At the HSE06 on r2SCAN geometries level, an O atom (bonded to 1 In and 3 Zn; 2.63 Å from the defect) at interstitial H (charge -1; as H on metal; nearest metals Zn at 1.6 Å, In at 1.8 Å, In at 3.4 Å, In at 3.4 Å and Zn at 3.4 Å) in InGaZnO4 (amorphous, quench rate = 3 K/ps) (remark: such values missed their lab check; a learned potential made the glass; usually not the lowest form at this charge; includes a lasting rearrangement of the glass) shows a quadrupole coupling C_Q of ¹⁷O of 1.49 MHz.